* Pd₁₅AgSn₄ (P4/mmm, tetragonal): PET-OMat-S (machine-learned potential) elastic constant C44 64.66 GPa, Poisson's ratio (Voigt–Reuss–Hill average) 0.354, vL (polycrystal) 4.295 km/s, transverse acoustic velocity vT in polycrystalline form 2.040 km/s, elastic-constant Debye temperature TD 269.1 K